First-principles data

According to DD-RSH-CAM, Bi on the Sr site (BiSr) in SrBi2O6 (space group P-31m) (remark: further charges may be stable) has a charge-state transition level (1+/0) referenced to the VBM of 4.02 eV and a charge-state transition level (1+/0) under the CBM of 0.05 eV.
According to r²SCAN, Sr2Pt3In4(21-30) (space group P-62m) (terminated by In over In (out of PtIn2), Pt, Pt (out of PtIn), In, SrIn (out of SrPtIn), SrPt (out of SrPtIn), In, Pt (out of Sr2Pt) and Sr) has a work function φ of 3.34 eV.
According to r2SCAN+rVV10, C4H5CdN3O6 (space group P21/c) has a first-neighbor distance r(O–H) of 0.97 Å, a first-neighbor distance r(N–H) of 1.04 Å, a first-neighbor distance r(C–O) of 1.24 Å, a first-neighbor distance r(C–N) of 1.33 Å and a first-neighbor distance r(Cd–O) of 2.25 Å.
At the r2SCAN with HSE06 band edges level, Na on Ca's site in aragonite CaCO3 (space group Pnma) (remark: further charges may be stable) shows a ZPL energy for electron capture by the 0 charge state of 4.67 eV, a Franck–Condon shift for electron capture at charge 0 of 1.25 eV, an avg. phonon energy (e⁻ capture at q = 0) of 72 meV, a lower-bound Huang-Rhys factor for capture of an electron by the defect with charge 0 of 17.4, a classical nonradiative multiphonon (NMP) barrier for electron capture in charge state 0 of 2.35 eV and a photoluminescence peak energy for radiative recombination of a conduction-band electron with the defect in charge state 0 of 3.42 eV.
At the r2SCAN+U+rVV10 level, In2Cr3F8(01-1) (space group P-1) (terminated by In (out of InF) over F, F, Cr, InF, F, Cr, F, F (out of InF) and Cr, from the bulk band edges) shows an electron affinity χ of 2.86 eV.
At the HSE06 level, the H-N pair (H_i–N_O) in monoclinic HfO2 (space group P21/c) (remark: the host may rearrange around N_O–H_i(+6); N_O–H_i(+6) may not be converged; shallow levels aren't counted) shows a highest stable charge state q_max of 6 e.
At the HSE06 level, TlAlBr4(001) (space group P2/c) (terminated by half a plane of Tl over Br, from the bulk band edges) shows an E_vac − E_VBM of 6.89 eV.
At the r2SCAN with HSE06 band edges level, a substitutional Li impurity at the Ca site (LiCa) in orthorhombic CaTiO3 (space group Pnma) (growth conditions most conducive to defect formation) (remark: further charges may be stable; By its imaginary polar vibration the perfect crystal would distort at 0 K, and these numbers are for the undistorted form) shows an energy of formation for net charge +2 with the electron chemical potential at the VBM of 0.30 eV, an energy of formation for net charge +1 with the electron chemical potential at the VBM of 1.19 eV and an energy of formation for net charge -1 with the electron chemical potential at the VBM of 2.75 eV.